{"formula": "trigonal K2BaBi3O9", "sg": "#164", "xc": "DFT (r2SCAN)", "magnetization M [μB/atom]": 0.0}
{"formula": "orthorhombic CsBaBi2", "sg": "#47", "xc": "DFT (r2SCAN)", "heat of formation [eV atom⁻¹]": -0.8}